DFT results

- Ge-for-Rh substitution at the Σ5 (310)[001] symmetric tilt grain boundary in RhAl of CsCl type, substitutional at the most compressed Rh site, one solute per 0.84 nm²: r2SCAN (remark: not checked against measurements) segregation energy relative to a substitutional site in bulk RhAl (negative = favorable segregation) -0.51 eV